When a silicon–vacancy defect pair (SiAl–VN) in wurtzite aluminium nitride (charge -1, spin 1/2, about Cs symmetry, nucleus: Al with 4 N at 1.89 to 1.91 Å, 3.33 Å from the atom with the most spin, mean of 2 alike) is calculated with PBEsol on HSE06 geometries, the ²⁷Al quadrupolar coupling constant is -2.25 MHz and the net unpaired spin inside the atomic Voronoi polyhedron is 0.007 electrons. We ran r2SCAN+rVV10//rev-vdW-DF2 on the reaction HCOOH* → HCO* + OH* on Mo(110) precovered with 1.1 PhMe per nm² (in-plane cell area 1.75 nm²) (remark: the same calculation in rev-vdW-DF2 missed its lab check on clean surfaces' barriers) and found that its activation energy from the adsorbed reactant is 0.33 eV and its activation energy of the reverse reaction from the separately adsorbed products is 1.92 eV. When wurtzite ZnO(0001) sandwiched between short-circuited Re(0001) electrodes (8 cation layers, hcp Re electrodes strained to the film's in-plane lattice, single domain) is calculated with LDA on r2SCAN+rVV10 geometries (remark: the same calculation in r2SCAN+rVV10 missed its lab check; an interface reacted; a band edge is near the Fermi level in r2SCAN+rVV10, so carriers may spill into the film; includes any change in the interface's bonding), the Δφ$_{Bn}$ on switching P from pointing toward the electrode to pointing away from it is -0.69 eV. When Te on Si's site near the interface of pseudomorphic Si0.75Ge0.25 on Si(001) (2.0 Å into the Si from interface 1, at a site bonded to 4 Si) is calculated with HSE (remark: one site in one model), the integrated spin density in charge state +2 is 0.00 μ_B, the nearest-neighbor distance of the Te atom, to Si, charge state +2 is 2.616 Å and the IAO partial charge on Te (charge state +2) is 0.39 e. When H atom on Cp-precovered (3.0 nm⁻²) Al/Sc-terminated Al$_3$Sc(111) (in-plane cell area 2.03 nm²) is calculated with optB88-vdW//rev-vdW-DF2 (remark: the same calculation in rev-vdW-DF2 missed its lab check on clean surfaces; the surface itself rearranges; may include a further rebuilding of the surface), the formation energy with H$_2$(g) as the reference state is -0.33 eV. When a nitrogen–zinc defect pair (NO–ZnGa) in β-gallia in C2/m, no. 12 (spin-1/2 complex with net charge +3 and nearly Cs symmetry, on the gallium and oxygen sites with 4 O and 3 Ga neighbors at mean distances of 1.84 and 1.91 Å respectively) is calculated with PBEsol on HSE06 geometries, the net unpaired spin on all gallium atoms combined is 0.04 electrons, the net unpaired spin on all nitrogen atoms combined is 0.58 electrons, the net unpaired spin on all oxygen atoms combined is 0.35 electrons and the net unpaired spin on all zinc atoms combined is 0.03 electrons. When a C atom (bonded to 3 H and C; one of 2 alike) of gaseous isobutene (gas phase, single molecule) is calculated with CCSD(T) with a fixed core hole on r2SCAN+rVV10 geometries, the XPS chemical shift of C 1s vs. C bonded to 4 H in CH$_4$(g) is -0.13 eV. We ran ωB97M-V//ωB97X-D3(BJ) on the gas-phase protolysis Pt(MeCp)(CH3)(NH2)2 + NH3 → Pt(MeCp)(NH2)3 + CH4 (remark: this method missed its lab check on transition metals' reaction enthalpies; a ground state's spin is unsure) and found that its enthalpy of reaction at 298 K is 31.9 kJ mol⁻¹, its Gibbs free energy of the products relative to the reactants at 100 °C and 1 bar is 37.4 kJ mol⁻¹, its Gibbs free energy of the products relative to the reactants at 200 °C and 1 bar is 38.9 kJ mol⁻¹, its Gibbs free energy of the products relative to the reactants at 300 °C and 1 bar is 40.4 kJ mol⁻¹ and its Gibbs free energy of the products relative to the reactants at 400 °C and 1 bar is 42.0 kJ mol⁻¹. We ran r²SCAN on a boron interstitial defect (B$_{\mathrm{i}}$) in zirconium disilicide (ZrSi$_2$) in Cmcm, no. 63 (ground-state configuration, B kicks out Si and occupies its site, 3 Si neighbours, host Si off lattice sites) and found that its smallest ħω of the three localized B modes in a rigid host lattice is 39 meV, its second-lowest of the three local vibrational mode energies of B (host atoms fixed) is 60 meV and its highest B vibrational frequency ħω in the rigid-lattice approximation is 69 meV. When V_O + N near the interface of a-Al$_2$O$_3$ on a-InGaZn$_4$O$_7$ (distance from interface 1 into the amorphous InGaZn$_4$O$_7$: 1.0 Å) is calculated with TASK (remark: one site in one model; a metastable level in HSE06; the glass itself may hold the carrier; includes a wider rearrangement of the stack; the same calculation in HSE06 missed its lab check), the (+3/+2) charge transition level above the VBM of amorphous InGaZn$_4$O$_7$ is 0.47 eV. We ran RPBE//rev-vdW-DF2 on the reaction Ni(acac)2(g) + SiH4(g) → NiSi(s) + 2 Hacac(g) + H2(g) (Hacac: acetylacetone (enol), acac: acetylacetonate) (remark: this method missed its lab check, putting depositions too far uphill) and found that its reaction energy (electronic) is -1.56 eV, its reaction free energy ΔG(T = 200 °C, p$_i$ = 1 bar for each gas) is -2.24 eV, its reaction free energy ΔG(T = 300 °C, p$_i$ = 1 bar for each gas) is -2.39 eV and its reaction free energy ΔG(T = 400 °C, p$_i$ = 1 bar for each gas) is -2.53 eV. When an O atom (neighbours Zn at 1.93 Å (which has 4 O), Zn at 1.98 Å (4 O), In at 2.02 Å (5 O), Zn at 2.18 Å (5 O)) in In-Zn-O in the amorphous phase (In:Zn at. ratio 1:2) (quenched, defect-free, sample ID 5, 1 eV broadening applied, energy calibrant: measured ZnO peak) is calculated with r2SCAN with half a core hole (remark: such values missed their lab check; a learned potential made the glass), the oxygen K-edge XAS onset (0.25 Mb cross-section threshold) is 531.56 eV, the O K-edge XAS intensity-weighted average energy (IWAE, 528–548 eV) is 538.87 eV, the energy position of peak 1 of 4 in the O K-edge X-ray absorption near-edge structure is 534.3 eV, the energy of the 2nd of 4 peaks in the O K-edge XANES is 537.8 eV, the O K-edge absorption peak energy (3rd of 4 peaks) is 539.5 eV and the position of the 4th of 4 absorption peaks at the O K edge is 545.0 eV. When the transition state of the gas-phase protolysis SiI3CH3 + HI → SiI4 + CH4 (singlet path) is calculated with ωB97X-D3(BJ), the r_Si–C (breaking bond) is 2.12 Å, the Si-C Mayer bond order (breaking bond) is 0.65, the r_H–I (breaking bond) is 2.09 Å, the H-I Mayer bond order (breaking bond) is 0.34, the forming Si–I bond length is 2.96 Å and the Mayer bond order between the bond-forming Si and I atoms is 0.52. When substitutional chromium on the nickel site (CrNi) in Al$_3$Ni$_2$ in P$\bar{3}$m1, no. 164 (Δμ$_i$ ≤ 0 and vacancy E$_f$ ≥ 0 as the only bounds on the rich limits, no limits from other compounds) is calculated with PBEsol on r2SCAN geometries (remark: not checked against measurements), the solution energy of Cr under Ni-rich conditions, relative to bulk Cr is 2.71 eV and the solution energy of Cr under Al-rich conditions, relative to bulk Cr is 1.16 eV. When In$_2$O$_3$ (cubic, Ia-3) with a substitutional Lu content of 4.8×10²⁰/cm³ (1.56% of In lattice sites) (ordered neutral dopants, site CN = 6 (O neighbors), undoped-host lattice (r2SCAN), site sym. 2, w/o SOC) is calculated with LAK on r2SCAN geometries (remark: not checked against measurements; another form is close in energy, and other methods may prefer it), the ratio of free-carrier concentration in the host bands to dopant concentration is 0.00. We ran HSE06 on r2SCAN geometries on an In atom (bonded to 5 O; 3.09 Å from the defect) at an O vacancy with one H 2.2 Å away (charge -1; as H on metal; the missing O was bonded to 4 Zn; the metals nearest to the vacant site are Zn at 1.6 Å, Zn at 1.6 Å, Zn at 1.9 Å, Zn at 2.3 Å and Zn at 3.4 Å) in In-Zn-O in the amorphous phase (In:Zn at. ratio 1:5) (remark: such values missed their lab check, which had only other elements; a learned potential made the glass; it may ionize in a larger cell; metals trap two of the electrons, and in HSE06 such forms are almost never as stable as charge +1; the sign means little, as η is near 1) and found that its C_Q (e²qQ/h) of ¹¹⁵In is -127 MHz. We ran r2SCAN+rVV10 on the 8-formula-unit BaTiO$_3$ perovskite supercell with 1 Si substituted for Ti (stress-free, space group Cm, pseudocubic axes a ≤ b ≤ c) (remark: not checked against measurements; functionals give different forms of the perovskite cell; functionals disagree on how polar it is; the cell is polar, so this may be a frozen ferroelectric's response; includes local shifts around the defects) and found that its ionic polarization P$_{ion}$ (nominal charges) is 33.0 μC/cm2. We ran RPBE on r2SCAN geometries on an Au atom dissolved interstitially in amorphous WN (optimized from starting points in the largest free-volume pockets, avg. over sites) (remark: the same calculation in r2SCAN missed its lab check; a learned potential made the glass; some hops end in hardly any well; single hops understate the barrier to diffusion) and found that its activation energy of the lowest-barrier elementary jump is 1.62 eV. When Na on Ga's site in wurtzite GaN in P63mc (charge -1, Cs but nearly C3v symmetry, local vibrational mode: the highest of 8, mostly of atoms other than the defect's Na) is calculated with RPBE at r2SCAN's lattice (remark: may lie within the host's longitudinal optical band), the harmonic vibrational frequency is 742 cm^-1. We ran LAK ΔSCF on r2SCAN geometries on a Zn atom (with a share of the trapped electrons; neighbours O at 1.97, 2.03 and 2.09 Å; nearest metal Ga at 2.43 Å; 1.87 Å from the defect) at an O vacancy with one H 2.8 Å away (charge -1; as H on metal; the missing O was bonded to 2 Ga and 1 Zn; the metals nearest to the vacant site are Ga at 1.5 Å, Zn at 1.9 Å, Ga at 2.1 Å, Zn at 3.3 Å and Ga at 3.4 Å) in Ga-Zn-O in the amorphous phase (Ga:Zn at. ratio 1:1) (remark: not checked against measurements; a learned potential made the glass; metals trap two of the electrons; without the cell's charged background, about 0.2 eV higher per unit of positive charge) and found that its Zn 2p BE shift vs. mean Zn BE of the defect-free film is -0.16 eV. When a sulfur–vacancy defect pair (SGe–VGe) in diamond-cubic germanium in Fd$\bar{3}$m, no. 227 (at the measured lattice, charge +1, spin 1/2, about Cs symmetry, nucleus: Ge with 4 Ge at 2.45 to 2.46 Å, 4.16 Å from the atom with the most spin) is calculated with DD-PBE0 on HSE06 geometries (remark: probably depends on the cell's size; sensitive to the k-mesh), the net unpaired spin inside the atomic Voronoi polyhedron is 0.032 electrons. We ran rev-vdW-DF2 on the reaction CCHCHCC* → CHCHC* + C2* on Al/Cu-terminated η2-CuAl(001) (axes b < c < a) (remark: this method missed its lab check) and found that its activation energy from the adsorbed reactant is 1.68 eV. When the gas-phase dissociative electron attachment e⁻ + Cu(nacnac)(NH3) → Cu(NH3)⁻ (as loosely held pieces) + nacnac (nacnac: N,N'-dimethyl-2,4-pentanediiminato) is calculated with r2SCAN-D4//ωB97X-D3(BJ) (remark: not checked against measurements), the thermochemical threshold at 0 K is 2.98 eV. When a Si atom (in a molecule with no bond to the surface; bonded to N and 3 C) of intact adsorbed SiMe3(NEt2) on Al$_2$O$_3$ (amorphous, 7.2 surface OH per nm²) (areal coverage of 0.90 per square nanometer) is calculated with r2SCAN on r2SCAN+rVV10 geometries (remark: one small patch, and a learned potential made the glass; the surface is metastable, as it has a lower form), the Si Bader charge (ground state) is 2.85 e, the Si Bader charge (core-hole state, incl. hole charge) is 2.08 e and the screening electrons gained by the adsorbate with the core hole (Bader count, which overstates charge transfer) is 0.07. We ran r²SCAN on an O atom (bonded to 2 In, 1 Ga and 1 Zn; 3.17 Å from the defect) at an O vacancy (charge 0; the missing O was bonded to 4 In; nearest metals In at 1.8 Å, In at 1.9 Å, In at 2.3 Å, In at 2.8 Å and Zn at 3.8 Å) in amorphous In-Ga-Zn oxide (In:Ga:Zn = 3:1:1) (remark: not checked against measurements; a learned potential made the glass; the structure isn't a minimum in HSE06; includes a lasting rearrangement of the glass; with the core hole its sign may differ) and found that its initial-state O 1s binding energy relative to the average for oxygen in the defect-free film is 0.20 eV and its initial-state oxygen 1s core-electron binding energy minus that of the same atom without the defect is -0.13 eV. We ran HSE on a germanium–lithium defect pair (Ge$_{\mathrm{Si}}$–Li$_{\mathrm{i}}$) in low quartz (silicon dioxide) (charge 0, spin 1/2, about C1 symmetry, nucleus: Li with 4 O at 1.83 to 2.00 Å and 1 Si at 2.58 Å, part of the defect, 2.75 Å from the atom with the most spin) (remark: this charge is never the stable one) and found that its ⁷Li principal hyperfine coupling constant of smallest magnitude is -0.25 MHz, its intermediate-magnitude principal value of the ⁷Li hyperfine tensor is -1.18 MHz and its largest-magnitude principal value of the ⁷Li hyperfine tensor is 2.49 MHz. We ran r2SCAN on HSE06 geometries on Tc on Sn's site in rutile SnO2 in P42/mnm (charge +1, spin 1, about C2h symmetry, nucleus: Sn with 6 O at 2.05 to 2.14 Å, 3.73 Å from the atom with the most spin, mean of 4 alike) and found that its net unpaired spin inside the atomic Voronoi polyhedron is 0.004 electrons. When the reactant complex of the gas-phase ligand exchange WH3(O)Cl + AlH3 → WH4(O) + AlH2Cl (singlet) is calculated with ωB97X-V, the r_Al–Cl (bond formed during the reaction) is 4.24 Å and the Mayer bond order (MBO) of the Al–Cl bond created during the reaction is 0.00. When a Ga atom (bonded to 4 O; 3.58 Å from the defect) at an O vacancy (charge +2; the missing O was bonded to 1 In, 1 Ga and 1 Zn; nearest metals In at 2.1 Å, Ga at 2.4 Å, Zn at 2.7 Å, Ga at 3.6 Å and Ga at 3.7 Å) in a-InGaZnO$_4$ (cooling rate 3 K/ps) is calculated with LAK on r2SCAN geometries (remark: such values missed their lab check; a learned potential made the glass; includes a lasting rearrangement of the glass; the sign means little, as η is near 1), the ⁷¹Ga quadrupole coupling constant (C_Q) is -17.1 MHz. When an O atom (neighbours Ga at 1.88 Å (which has 4 O), Ga at 1.91 Å (4 O), Zn at 1.93 Å (3 O); 2.98 Å from the defect) at an O vacancy (charge +2; the missing O was bonded to 2 Ga and 1 Zn; nearest metals Zn at 2.6 Å, Zn at 3.0 Å, Ga at 3.1 Å, Ga at 3.2 Å and Ga at 3.6 Å) in Ga-Zn-O in the amorphous phase (Ga:Zn at. ratio 2:1) is calculated with r2SCAN with a full core hole (remark: such values missed their lab check; a learned potential made the glass), the chemical shift of the O K absorption edge onset vs. the same atom with the defect absent is 0.40 eV and the O K-edge NEXAFS centroid shift referenced to the same atom without the defect is -0.02 eV. When Hf$_{0.5}$Zr$_{0.5}$O$_2$ in the antipolar orthorhombic phase, space group Pbca (No. 61) (epitaxially strained to the (011) plane of the polar phase at +2% biaxial strain, in its own lowest-energy orientation, single Hf$_{16}$Zr$_{16}$O$_{64}$ SQS) is calculated with GGA-PBEsol (remark: not checked against measurements), the relative energy with respect to the ferroelectric Pca2_1 film is -3.6 meV per formula unit. We ran r2SCAN+rVV10 on monolayer AgLaP2S6 in the CuInP2S6 structure (uniform polarization reversal at fixed lattice, starting with the dipole pointing down, s is the path length over all atoms) (remark: not checked against measurements) and found that its energy with respect to the initial configuration at s = 0.27 Å is 13.1 meV per 10-atom cell, its energy with respect to the initial configuration at s = 0.54 Å is 43.9 meV per 10-atom cell, its energy with respect to the initial configuration at s = 0.8 Å is 81.0 meV per 10-atom cell, its energy with respect to the initial configuration at s = 1.05 Å is 108.8 meV per 10-atom cell and its energy with respect to the initial configuration at s = 1.34 Å is 120.4 meV per 10-atom cell.